Computed values

r2SCAN+rVV10 shifted to the HSE06 gap gives CsLiCdBr4 in P21/m a refractive index at long wavelengths of 1.79, an electronic permittivity of 3.20, a refractive index at 589 nm of 1.83, a birefringence at long wavelengths of 0.059, a birefringence at 589 nm of 0.067 and a Abbe number of 29.

r2SCAN meta-GGA gives Y5Ru in C2/m a spin polarisation at Fermi level of -3 %.

r2SCAN meta-GGA gives Mg2NbNi9 in P4/mmm a site moments (Nb) of -0.06 μB.

r2SCAN+rVV10 shifted to the HSE06 gap predicts that Ba6As2NBr3 in C2/m has a computed onset above band gap of 0.13 eV, an onset of direct absorption at 10 per μm of 2.53 eV, a direct absorption at 589 nm of 4.8 per μm and an efficiency of an ideal solar cell 0.5 μm thick by direct absorption of 22.9 %.